Task: estimate the SevenNet-0+D3(BJ) (machine-learned potential) result for monoclinic Bi$_3$S$_3$SbTe$_3$ [Pm, #6] (-2.4% uniaxial strain along [010]).
Answer: wavenumber of the lowest-lying optical phonon at the Brillouin zone centre (negative if imaginary) 14.60 cm⁻¹

Task: estimate the PBEsol result for D019 Fe3Ga [P63/mmc] (-1.6% biaxial strain in the (10-10) plane).
Answer: wavenumber of the lowest-lying optical phonon at the Brillouin zone centre (negative if imaginary) 133.8 cm⁻¹

Q: What does PBEsol give for orthorhombic Al$_2$AsIn$_2$P$_3$ [Amm2, #38]?
A: The wavenumber of the lowest-lying optical phonon at the Brillouin zone centre (negative if imaginary) is 52.65 cm⁻¹, the orientation-averaged phonon thermal conductivity at 300 K is 23.46 W/m·K and the average κ$_L$ at 300 K (isotopically pure) is 23.51 W/m·K.

Q: What does PBEsol give for rhombohedral ordered In$_{0.75}$Al$_{0.25}$P [R3m, #160] (+1.5% shear strain between [11-20] and [0001])?
A: The wavenumber of the lowest-lying optical phonon at the Brillouin zone centre (negative if imaginary) is 44.05 cm⁻¹.

Task: estimate the PET-MAD-S 1.6 (machine-learned potential) result for monoclinic BGaInSb$_3$ [Cm, #8].
Answer: wavenumber of the lowest-lying optical phonon at the Brillouin zone centre (negative if imaginary) 56.18 cm⁻¹

Q: What does PBEsol give for orthorhombic CHf$_3$O$_2$ [Immm, #71] (-2% biaxial strain in the (001) plane)?
A: The wavenumber of the lowest-lying optical phonon at the Brillouin zone centre (negative if imaginary) is 90.61 cm⁻¹.

Q: What does PET-OMat-S (machine-learned potential) give for tetragonal CoHg$_2$Ni [P4/mmm, #123] (remark: not the ground state)?
A: The wavenumber of the lowest-lying optical phonon at the Brillouin zone centre (negative if imaginary) is 80.18 cm⁻¹.

Task: estimate the PBEsol result for Mo3WN4 [P-6m2] (-0.8% uniaxial strain along [11-20]).
Answer: wavenumber of the lowest-lying optical phonon at the Brillouin zone centre (negative if imaginary) 121.5 cm⁻¹

Q: What does MACE-MPA-0 (machine-learned potential) give for tetragonal Mn$_4$NiPd$_3$ [P4/mmm, #123]?
A: The wavenumber of the lowest-lying optical phonon at the Brillouin zone centre (negative if imaginary) is 77.37 cm⁻¹.

Task: estimate the r2SCAN result for orthorhombic ordered In$_{0.5}$Al$_{0.5}$Bi [Pmmn, #59].
Answer: wavenumber of the lowest-lying optical phonon at the Brillouin zone centre (negative if imaginary) 12.43 cm⁻¹

Q: What does PBEsol give for hexagonal CaSi$_2$ [P6/mmm, #191] (on the lattice of BaSi2)?
A: The wavenumber of the lowest-lying optical phonon at the Brillouin zone centre (negative if imaginary) is -174.7 cm⁻¹.

Q: What does MACE-MPA-0 (machine-learned potential) give for orthorhombic Au$_2$NiZn [Pmmm, #47]?
A: The wavenumber of the lowest-lying optical phonon at the Brillouin zone centre (negative if imaginary) is 68.21 cm⁻¹.

Q: What does PET-MAD-S 1.6 (machine-learned potential) give for rhombohedral I$_2$KTl [R3m, #160]?
A: The wavenumber of the lowest-lying optical phonon at the Brillouin zone centre (negative if imaginary) is 40.12 cm⁻¹.

Task: estimate the MACE-MPA-0 (machine-learned potential) result for cubic AlCuNiTi [F$\bar{4}$3m, #216] (+1% biaxial strain in the (001) plane).
Answer: wavenumber of the lowest-lying optical phonon at the Brillouin zone centre (negative if imaginary) 114.9 cm⁻¹

Task: estimate the PBEsol result for tetragonal AuCaCu$_2$Y$_2$ [I4mm, #107] (on the lattice of CaY2Pt2Au).
Answer: wavenumber of the lowest-lying optical phonon at the Brillouin zone centre (negative if imaginary) 32.59 cm⁻¹

Task: estimate the LDA result for WSi [P4/nmm] (+2% uniaxial strain along [100]).
Answer: wavenumber of the lowest-lying optical phonon at the Brillouin zone centre (negative if imaginary) 168.4 cm⁻¹

Task: estimate the r2SCAN result for orthorhombic O$_7$Sc$_3$Ta [C222$_1$, #20].
Answer: wavenumber of the lowest-lying optical phonon at the Brillouin zone centre (negative if imaginary) -59.32 cm⁻¹, orientationally averaged electronic relative permittivity ε$_r$,∞ 4.689 and static refractive index n(0) averaged over directions 2.166

Q: What does r2SCAN give for trigonal Ag$_2$CoInPd [P3m1, #156] (+2.4% biaxial strain in the (0001) plane, other dimensions held)?
A: The wavenumber of the lowest-lying optical phonon at the Brillouin zone centre (negative if imaginary) is 79.23 cm⁻¹.

Q: What does r2SCAN give for In5As2Sb3 [Imm2] (-1.5% biaxial strain in the (001) plane)?
A: The wavenumber of the lowest-lying optical phonon at the Brillouin zone centre (negative if imaginary) is 36.17 cm⁻¹.

Q: What does PBEsol give for GaTaO4 [F-43m]?
A: The wavenumber of the lowest-lying optical phonon at the Brillouin zone centre (negative if imaginary) is 27.79 cm⁻¹, the orientationally averaged electronic relative permittivity ε$_r$,∞ is 2.348, the static refractive index n(0) averaged over directions is 1.532 and the linear birefringence (e-ray index minus o-ray index) is 0.000.

Task: estimate the GFN1-xTB (tight binding) result for cubic CdPd$_7$ [Fm$\bar{3}$m, #225] (+1.2% uniaxial strain along [110]).
Answer: wavenumber of the lowest-lying optical phonon at the Brillouin zone centre (negative if imaginary) 64.75 cm⁻¹

Task: estimate the r2SCAN+D3(BJ) result for monoclinic S$_8$SnTi$_2$Zr [P2/m, #10] (+1.5% biaxial strain in the (001) plane, other dimensions held).
Answer: wavenumber of the lowest-lying optical phonon at the Brillouin zone centre (negative if imaginary) -94.54 cm⁻¹

Task: estimate the HSE06+D3 result for monoclinic ordered In$_{0.5}$Al$_{0.5}$Cl$_3$ [C2, #5] (+1% biaxial strain in the (001) plane).
Answer: wavenumber of the lowest-lying optical phonon at the Brillouin zone centre (negative if imaginary) 83.82 cm⁻¹

Task: estimate the r2SCAN result for tetragonal Ge$_2$Ni$_2$PdV [P4mm, #99].
Answer: wavenumber of the lowest-lying optical phonon at the Brillouin zone centre (negative if imaginary) 97.04 cm⁻¹